Simulation summary

Calculations on an O atom (of a hydroxyl; neighbours Ga at 2.03 Å (which has 5 O), Ga at 2.10 Å (5 O), In at 2.31 Å (6 O); H at 0.971 Å; 0.97 Å from the defect) at interstitial H (charge +1; as a hydroxyl; nearest metals Ga at 2.5 Å, In at 2.6 Å, Ga at 2.6 Å, Ga at 2.7 Å and In at 2.8 Å) in a-In-Ga-O (cation ratio In:Ga = 1:1) (1 eV broadening applied, energy calibrant: measured ZnO peak) with LAK with a full core hole on r²SCAN geometries (remark: not checked against measurements; a learned potential made the glass; includes a lasting rearrangement of the glass) yield an O K-edge XAS peak cross-section (1st of 3 peaks) of 1.50 Mb, an O K-edge XAS peak cross-section (peak 2 of 3) of 0.73 Mb and an O K-edge XANES peak cross-section (peak 3 of 3) of 0.74 Mb.
With r²SCAN with a full core hole, we obtain for an O atom (neighbours Ga at 1.84 Å (which has 4 O), Ga at 1.88 Å (5 O), Ga at 1.93 Å (5 O)) in a-Ga-Zn-O (cation ratio Ga:Zn = 5:1) (defect-free, melt-quenched sample 8, broadened by 1 eV, energy scale aligned to the experimental peak of ZnO) (remark: not checked against measurements; a learned potential made the glass) an O K-edge XAS peak cross-section (1st of 2 peaks) of 1.10 Mb and an O K-edge XAS peak cross-section (peak 2 of 2) of 0.97 Mb.
Calculations on an O atom (neighbours Ga at 1.81 Å (which has 4 O), Ga at 1.84 Å (4 O), Zn at 2.11 Å (4 O); 3.52 Å from the defect) at an O vacancy (charge +2; the missing O was bonded to 2 Ga and 1 Zn; nearest metals Zn at 2.5 Å, Ga at 2.9 Å, Ga at 2.9 Å, Zn at 2.9 Å and Ga at 3.1 Å) in a-Ga-Zn-O (cation ratio Ga:Zn = 1:1) (1 eV broadening applied, energy calibrant: measured ZnO peak) with r²SCAN with a full core hole (remark: not checked against measurements; a learned potential made the glass; includes a lasting rearrangement of the glass) yield an O K-edge XAS peak cross-section (1st of 3 peaks) of 1.11 Mb, an O K-edge XAS peak cross-section (peak 2 of 3) of 0.78 Mb and an O K-edge XANES peak cross-section (peak 3 of 3) of 0.50 Mb.
Calculations on an O atom (neighbours Ga at 1.83 Å (which has 4 O), Zn at 1.97 Å (5 O), In at 2.15 Å (5 O)) in amorphous InGaZnO4 (cooled at 3 K/ps) (defect-free, quenched sample 6, 1 eV broadening, energy scale calibrated to ZnO's measured peak) with LAK with a full core hole on r²SCAN geometries (remark: not checked against measurements; a learned potential made the glass) yield an O K-edge XAS peak cross-section (1st of 2 peaks) of 1.11 Mb and an O K-edge XAS peak cross-section (peak 2 of 2) of 0.40 Mb.
Calculations on an O atom (neighbours Zn at 1.96 Å (which has 4 O), In at 2.15 Å (5 O), In at 2.27 Å (6 O), In at 2.33 Å (6 O); 2.14 Å from the defect) at an O vacancy (charge +2; the missing O was bonded to 2 In and 2 Zn; nearest metals Zn at 2.2 Å, In at 2.3 Å, In at 2.5 Å, Zn at 2.5 Å and In at 3.4 Å) in amorphous In-Ga-Zn oxide (In:Ga:Zn = 10:1:1) (1 eV broadening, energy scale calibrated to ZnO's measured peak) with LAK with a full core hole on r²SCAN geometries (remark: not checked against measurements; a learned potential made the glass) yield an O K-edge XAS peak cross-section (1st of 4 peaks) of 0.76 Mb, an O K-edge XAS peak cross-section (peak 2 of 4) of 0.71 Mb, an O K-edge XANES peak cross-section (peak 3 of 4) of 0.76 Mb and a σ_abs at the 4th of 4 O K-edge maxima of 0.68 Mb.
Calculations on an O atom (neighbours Ga at 1.80 Å (which has 4 O), Zn at 1.91 Å (4 O), Zn at 1.92 Å (4 O)) in amorphous In-Ga-Zn-O (In:Ga:Zn = 1:3:6) (defect-free, melt-quenched sample 6, broadened by 1 eV, energy scale aligned to the experimental peak of ZnO) with r²SCAN with half a core hole (remark: not checked against measurements; a learned potential made the glass) yield an O K-edge XAS peak cross-section (1st of 4 peaks) of 1.18 Mb, an O K-edge XAS peak cross-section (peak 2 of 4) of 1.11 Mb, an O K-edge XANES peak cross-section (peak 3 of 4) of 0.77 Mb and a σ_abs at the 4th of 4 O K-edge maxima of 0.57 Mb.
Calculations on an O atom (neighbours Ga at 1.79 Å (which has 4 O), Zn at 2.05 Å (4 O), In at 2.15 Å (5 O), Zn at 2.39 Å (4 O)) in amorphous In-Ga-Zn-O (In:Ga:Zn = 1:1:2) (defect-free, melt-quenched sample 7, broadened by 1 eV, energy scale aligned to the experimental peak of ZnO) with LAK with a full core hole on r²SCAN geometries (remark: not checked against measurements; a learned potential made the glass) yield an O K-edge XAS peak cross-section (1st of 3 peaks) of 0.63 Mb, an O K-edge XAS peak cross-section (peak 2 of 3) of 0.77 Mb and an O K-edge XANES peak cross-section (peak 3 of 3) of 0.79 Mb.
Calculations on an O atom (neighbours Ga at 1.88 Å (which has 5 O), Zn at 2.07 Å (5 O), In at 2.08 Å (5 O), Zn at 2.27 Å (5 O); 3.16 Å from the defect) at an O vacancy (charge +2; the missing O was bonded to 3 In; nearest metals In at 2.5 Å, In at 2.6 Å, In at 3.0 Å, Zn at 3.2 Å and Zn at 3.4 Å) in amorphous In-Ga-Zn-O (In:Ga:Zn = 3:1:2) (1 eV broadening applied, energy calibrant: measured ZnO peak) with LAK with a full core hole on r²SCAN geometries (remark: not checked against measurements; a learned potential made the glass) yield an O K-edge XAS peak cross-section (1st of 3 peaks) of 1.14 Mb, an O K-edge XAS peak cross-section (peak 2 of 3) of 0.66 Mb and an O K-edge XANES peak cross-section (peak 3 of 3) of 0.49 Mb.
Calculations on an O atom (neighbours Ga at 1.80 Å (which has 4 O), Ga at 1.83 Å (4 O), Ga at 1.92 Å (5 O)) in Ga2O3 in the amorphous phase (defect-free, melt-quenched sample 5, broadened by 1 eV, energy scale aligned to the experimental peak of ZnO) with r²SCAN with half a core hole (remark: not checked against measurements; a learned potential made the glass) yield an O K-edge XAS peak cross-section (1st of 3 peaks) of 1.12 Mb, an O K-edge XAS peak cross-section (peak 2 of 3) of 1.14 Mb and an O K-edge XANES peak cross-section (peak 3 of 3) of 0.61 Mb.
With r²SCAN with a full core hole, we obtain for an O atom (neighbours Ga at 1.88 Å (which has 5 O), Ga at 1.88 Å (4 O), In at 2.15 Å (6 O), Zn at 2.33 Å (5 O)) in amorphous In-Ga-Zn oxide (In:Ga:Zn = 2:3:1) (defect-free, quenched sample 6, 1 eV broadening, energy scale calibrated to ZnO's measured peak) (remark: not checked against measurements; a learned potential made the glass) an O K-edge XAS peak cross-section (1st of 2 peaks) of 1.91 Mb and an O K-edge XAS peak cross-section (peak 2 of 2) of 0.79 Mb.
Calculations on an O atom (neighbours Zn at 1.93 Å (which has 4 O), Zn at 1.96 Å (4 O), In at 2.17 Å (6 O), In at 2.35 Å (6 O)) in a-In-Zn-O (cation ratio In:Zn = 1:2) (defect-free, melt-quenched sample 3, broadened by 1 eV, energy scale aligned to the experimental peak of ZnO) with r²SCAN with half a core hole (remark: not checked against measurements; a learned potential made the glass) yield an O K-edge XAS peak cross-section (1st of 4 peaks) of 0.89 Mb, an O K-edge XAS peak cross-section (peak 2 of 4) of 0.99 Mb, an O K-edge XANES peak cross-section (peak 3 of 4) of 0.96 Mb and a σ_abs at the 4th of 4 O K-edge maxima of 0.53 Mb.
With LAK with a full core hole on r²SCAN geometries, we obtain for an O atom (neighbours Ga at 1.88 Å (which has 5 O), Ga at 1.91 Å (5 O), In at 2.20 Å (6 O), In at 2.46 Å (6 O)) in a-In-Ga-O (cation ratio In:Ga = 2:1) (defect-free, melt-quenched sample 7, broadened by 1 eV, energy scale aligned to the experimental peak of ZnO) (remark: not checked against measurements; a learned potential made the glass) an O K-edge XAS peak cross-section (1st of 3 peaks) of 1.21 Mb, an O K-edge XAS peak cross-section (peak 2 of 3) of 0.69 Mb and an O K-edge XANES peak cross-section (peak 3 of 3) of 0.62 Mb.
With r²SCAN with a full core hole, we obtain for the mean spectrum of 8 random O atoms in amorphous In-Ga-Zn-O (In:Ga:Zn = 1:4:1) (defect-free, melt-quenched sample 8, broadened by 1 eV, energy scale aligned to the experimental peak of ZnO) (remark: not checked against measurements; a learned potential made the glass) an O K-edge XAS peak cross-section (1st of 2 peaks) of 1.06 Mb and an O K-edge XAS peak cross-section (peak 2 of 2) of 0.91 Mb.
With r²SCAN with half a core hole, we obtain for an O atom (of a hydroxyl; neighbours Zn at 2.06 Å (which has 4 O), Zn at 2.07 Å (4 O), In at 2.18 Å (6 O); H at 0.979 Å; 0.98 Å from the defect) at interstitial H (charge +1; as a hydroxyl; nearest metals Zn at 2.3 Å, Zn at 2.5 Å, Zn at 2.5 Å, Zn at 2.5 Å and In at 2.6 Å) in amorphous In-Zn oxide (In:Zn = 1:3) (1 eV broadening, energy scale calibrated to ZnO's measured peak) (remark: not checked against measurements; a learned potential made the glass) an O K-edge peak absorption cross section (single peak) of 1.49 Mb.
Calculations on an O atom (neighbours Ga at 1.82 Å (which has 4 O), Zn at 1.94 Å (4 O), Zn at 1.96 Å (4 O)) in amorphous Ga-Zn oxide (Ga:Zn = 1:2) (defect-free, quenched sample 4, 1 eV broadening, energy scale calibrated to ZnO's measured peak) with r²SCAN with a full core hole (remark: not checked against measurements; a learned potential made the glass) yield an O K-edge XAS peak cross-section (1st of 3 peaks) of 0.97 Mb, an O K-edge XAS peak cross-section (peak 2 of 3) of 0.88 Mb and an O K-edge XANES peak cross-section (peak 3 of 3) of 0.50 Mb.
With r²SCAN with a full core hole, we obtain for an O atom (of a hydroxyl; neighbours In at 2.23 Å (which has 5 O), In at 2.25 Å (5 O), In at 2.29 Å (6 O); H at 0.993 Å; 0.99 Å from the defect) at interstitial H (charge +1; as a hydroxyl; nearest metals Zn at 2.3 Å, In at 2.6 Å, In at 2.7 Å, In at 2.8 Å and In at 3.0 Å) in a-In-Zn-O (cation ratio In:Zn = 2:1) (1 eV broadening applied, energy calibrant: measured ZnO peak) (remark: not checked against measurements; a learned potential made the glass) an O K-edge XAS peak cross-section (1st of 2 peaks) of 0.84 Mb and an O K-edge XAS peak cross-section (peak 2 of 2) of 1.30 Mb.
With LAK with a full core hole on r²SCAN geometries, we obtain for an O atom (neighbours Ga at 1.90 Å (which has 4 O), Ga at 1.93 Å (4 O), Ga at 1.98 Å (4 O); 3.88 Å from the defect) at an O vacancy (charge +2; the missing O was bonded to 3 Ga; nearest metals Ga at 2.0 Å, Ga at 2.1 Å, Ga at 2.5 Å, In at 3.0 Å and Ga at 3.3 Å) in a-In-Ga-O (cation ratio In:Ga = 1:5) (1 eV broadening applied, energy calibrant: measured ZnO peak) (remark: not checked against measurements; a learned potential made the glass) an O K-edge XAS peak cross-section (1st of 2 peaks) of 1.48 Mb and an O K-edge XAS peak cross-section (peak 2 of 2) of 0.93 Mb.
With r²SCAN with a full core hole, we obtain for an O atom (of a hydroxyl; neighbours Ga at 1.89 Å (which has 4 O), Zn at 2.15 Å (4 O), Zn at 2.15 Å (5 O); H at 0.977 Å; 0.98 Å from the defect) at interstitial H (charge +1; as a hydroxyl; nearest metals Ga at 2.3 Å, Zn at 2.6 Å, Zn at 2.6 Å, Ga at 3.1 Å and Zn at 3.1 Å) in amorphous Ga-Zn oxide (Ga:Zn = 2:1) (1 eV broadening, energy scale calibrated to ZnO's measured peak) (remark: not checked against measurements; a learned potential made the glass) an O K-edge XAS peak cross-section (1st of 2 peaks) of 1.59 Mb and an O K-edge XAS peak cross-section (peak 2 of 2) of 0.37 Mb.
With LAK with a full core hole on r²SCAN geometries, we obtain for an O atom (neighbours In at 2.10 Å (which has 5 O), In at 2.14 Å (5 O), In at 2.20 Å (5 O), In at 2.55 Å (7 O)) in a-In-Zn-O (cation ratio In:Zn = 5:1) (defect-free, melt-quenched sample 3, broadened by 1 eV, energy scale aligned to the experimental peak of ZnO) (remark: not checked against measurements; a learned potential made the glass) an O K-edge XAS peak cross-section (1st of 2 peaks) of 1.10 Mb and an O K-edge XAS peak cross-section (peak 2 of 2) of 0.83 Mb.
Calculations on an O atom (neighbours Zn at 1.97 Å (which has 4 O), Zn at 2.03 Å (5 O), In at 2.21 Å (6 O), In at 2.22 Å (6 O); 3.74 Å from the defect) at an O vacancy (charge +2; the missing O was bonded to 3 In; nearest metals In at 2.1 Å, In at 2.3 Å, In at 2.9 Å, Zn at 2.9 Å and Zn at 3.1 Å) in a-In-Zn-O (cation ratio In:Zn = 1:5) (1 eV broadening applied, energy calibrant: measured ZnO peak) with r²SCAN with half a core hole (remark: not checked against measurements; a learned potential made the glass; includes a lasting rearrangement of the glass) yield an O K-edge XAS peak cross-section (1st of 4 peaks) of 0.99 Mb, an O K-edge XAS peak cross-section (peak 2 of 4) of 1.07 Mb, an O K-edge XANES peak cross-section (peak 3 of 4) of 1.15 Mb and a σ_abs at the 4th of 4 O K-edge maxima of 0.40 Mb.
Calculations on an O atom (neighbours Ga at 1.80 Å (which has 3 O), Zn at 2.06 Å (4 O), Zn at 2.11 Å (4 O), Zn at 2.16 Å (4 O); 2.41 Å from the defect) at an O vacancy (charge +2; the missing O was bonded to 2 Ga and 1 Zn; nearest metals Ga at 1.9 Å, Zn at 2.2 Å, Zn at 3.3 Å, Zn at 3.5 Å and Zn at 3.5 Å) in amorphous Ga-Zn oxide (Ga:Zn = 1:5) (1 eV broadening, energy scale calibrated to ZnO's measured peak) with LAK with a full core hole on r²SCAN geometries (remark: not checked against measurements; a learned potential made the glass; includes a lasting rearrangement of the glass) yield an O K-edge XAS peak cross-section (1st of 5 peaks) of 0.94 Mb, an O K-edge XAS peak cross-section (peak 2 of 5) of 0.69 Mb, an O K-edge XANES peak cross-section (peak 3 of 5) of 0.79 Mb, a σ_abs at the 4th of 5 O K-edge maxima of 0.58 Mb and a σ_abs at the 5th of 5 O K-edge maxima of 0.45 Mb.
Calculations on an O atom (neighbours Ga at 1.94 Å (which has 5 O), In at 2.10 Å (6 O), Ga at 2.13 Å (6 O), In at 2.14 Å (5 O)) in amorphous In-Ga oxide (In:Ga = 1:2) (defect-free, quenched sample 1, rearranged to a lower form, 1 eV broadening, energy scale calibrated to ZnO's measured peak) with r²SCAN with half a core hole (remark: not checked against measurements; a learned potential made the glass) yield an O K-edge XAS peak cross-section (1st of 2 peaks) of 0.76 Mb and an O K-edge XAS peak cross-section (peak 2 of 2) of 1.47 Mb.
Calculations on an O atom (neighbours Ga at 1.89 Å (which has 3 O), Zn at 1.93 Å (4 O), In at 2.11 Å (5 O); 3.18 Å from the defect) at an O vacancy (charge 0; the missing O was bonded to 2 In, 1 Ga and 1 Zn; nearest metals Zn at 1.7 Å, Ga at 1.7 Å, In at 2.6 Å, In at 3.0 Å and In at 3.7 Å) in amorphous In-Ga-Zn-O (In:Ga:Zn = 3:2:1) (1 eV broadening applied, energy calibrant: measured ZnO peak) with LAK with a full core hole on r²SCAN geometries (remark: not checked against measurements; a learned potential made the glass) yield an O K-edge XAS peak cross-section (1st of 5 peaks) of 0.70 Mb, an O K-edge XAS peak cross-section (peak 2 of 5) of 0.67 Mb, an O K-edge XANES peak cross-section (peak 3 of 5) of 0.68 Mb, a σ_abs at the 4th of 5 O K-edge maxima of 0.69 Mb and a σ_abs at the 5th of 5 O K-edge maxima of 0.43 Mb.
Calculations on an O atom (neighbours Zn at 1.98 Å (which has 4 O), Zn at 2.10 Å (4 O), In at 2.20 Å (6 O), In at 2.31 Å (5 O)) in a-In-Zn-O (cation ratio In:Zn = 1:1) (defect-free, melt-quenched sample 5, broadened by 1 eV, energy scale aligned to the experimental peak of ZnO) with r²SCAN with half a core hole (remark: not checked against measurements; a learned potential made the glass) yield an O K-edge XAS peak cross-section (1st of 3 peaks) of 1.15 Mb, an O K-edge XAS peak cross-section (peak 2 of 3) of 0.93 Mb and an O K-edge XANES peak cross-section (peak 3 of 3) of 0.46 Mb.
Calculations on an O atom (neighbours Zn at 2.07 Å (which has 4 O), In at 2.15 Å (5 O), In at 2.26 Å (5 O), In at 2.35 Å (6 O)) in amorphous In-Ga-Zn oxide (In:Ga:Zn = 2:1:1) (defect-free, quenched sample 5, 1 eV broadening, energy scale calibrated to ZnO's measured peak) with LAK with a full core hole on r²SCAN geometries (remark: not checked against measurements; a learned potential made the glass) yield an O K-edge XAS peak cross-section (1st of 2 peaks) of 0.96 Mb and an O K-edge XAS peak cross-section (peak 2 of 2) of 0.84 Mb.
Calculations on an O atom (neighbours Ga at 1.84 Å (which has 4 O), Ga at 1.88 Å (5 O), In at 2.18 Å (5 O)) in amorphous In-Ga-Zn-O (In:Ga:Zn = 1:2:1) (defect-free, melt-quenched sample 5, broadened by 1 eV, energy scale aligned to the experimental peak of ZnO) with r²SCAN with half a core hole (remark: not checked against measurements; a learned potential made the glass) yield an O K-edge XAS peak cross-section (1st of 3 peaks) of 0.92 Mb, an O K-edge XAS peak cross-section (peak 2 of 3) of 1.15 Mb and an O K-edge XANES peak cross-section (peak 3 of 3) of 0.50 Mb.
With r²SCAN with a full core hole, we obtain for an O atom (neighbours Ga at 1.90 Å (which has 4 O), Zn at 2.00 Å (4 O), Zn at 2.08 Å (4 O), In at 2.45 Å (6 O), Zn at 2.50 Å (5 O)) in amorphous In-Ga-Zn-O (In:Ga:Zn = 2:1:3) (defect-free, melt-quenched sample 4, broadened by 1 eV, energy scale aligned to the experimental peak of ZnO) (remark: not checked against measurements; a learned potential made the glass) an O K-edge XAS peak cross-section (1st of 2 peaks) of 1.43 Mb and an O K-edge XAS peak cross-section (peak 2 of 2) of 0.91 Mb.
Calculations on an O atom (neighbours Ga at 1.82 Å (which has 4 O), Ga at 1.89 Å (5 O), In at 2.25 Å (6 O)) in amorphous In-Ga-Zn-O (In:Ga:Zn = 3:1:1) (defect-free, melt-quenched sample 7, broadened by 1 eV, energy scale aligned to the experimental peak of ZnO) with r²SCAN with a full core hole (remark: not checked against measurements; a learned potential made the glass) yield an O K-edge XAS peak cross-section (1st of 3 peaks) of 1.08 Mb, an O K-edge XAS peak cross-section (peak 2 of 3) of 0.79 Mb and an O K-edge XANES peak cross-section (peak 3 of 3) of 0.75 Mb.
Calculations on an O atom (neighbours Zn at 1.85 Å (which has 3 O), Ga at 1.85 Å (4 O), Zn at 2.00 Å (4 O), Zn at 2.40 Å (4 O); 3.93 Å from the defect) at an O vacancy (charge +2; the missing O was bonded to 1 In and 3 Zn; nearest metals Zn at 2.2 Å, In at 2.3 Å, Zn at 2.3 Å, Zn at 2.9 Å and Zn at 3.7 Å) in amorphous In-Ga-Zn-O (In:Ga:Zn = 5:1:6) (1 eV broadening applied, energy calibrant: measured ZnO peak) with LAK with a full core hole on r²SCAN geometries (remark: not checked against measurements; a learned potential made the glass; includes a lasting rearrangement of the glass) yield an O K-edge XAS peak cross-section (1st of 4 peaks) of 1.03 Mb, an O K-edge XAS peak cross-section (peak 2 of 4) of 0.96 Mb, an O K-edge XANES peak cross-section (peak 3 of 4) of 0.38 Mb and a σ_abs at the 4th of 4 O K-edge maxima of 0.42 Mb.
With r²SCAN with a full core hole, we obtain for an O atom (neighbours In at 2.12 Å (which has 5 O), In at 2.15 Å (5 O), In at 2.21 Å (5 O), In at 2.58 Å (7 O)) in a-In-Ga-O (cation ratio In:Ga = 3:1) (defect-free, melt-quenched sample 5, broadened by 1 eV, energy scale aligned to the experimental peak of ZnO) (remark: not checked against measurements; a learned potential made the glass) an O K-edge XAS peak cross-section (1st of 4 peaks) of 1.01 Mb, an O K-edge XAS peak cross-section (peak 2 of 4) of 0.85 Mb, an O K-edge XANES peak cross-section (peak 3 of 4) of 0.46 Mb and a σ_abs at the 4th of 4 O K-edge maxima of 0.44 Mb.
With r²SCAN with a full core hole, we obtain for an O atom (neighbours Ga at 1.81 Å (which has 4 O), Zn at 2.00 Å (5 O), In at 2.15 Å (6 O), In at 2.51 Å (6 O)) in amorphous In-Ga-Zn-O (In:Ga:Zn = 2:2:1) (defect-free, melt-quenched sample 8, broadened by 1 eV, energy scale aligned to the experimental peak of ZnO) (remark: not checked against measurements; a learned potential made the glass) an O K-edge XAS peak cross-section (1st of 3 peaks) of 0.90 Mb, an O K-edge XAS peak cross-section (peak 2 of 3) of 1.07 Mb and an O K-edge XANES peak cross-section (peak 3 of 3) of 0.65 Mb.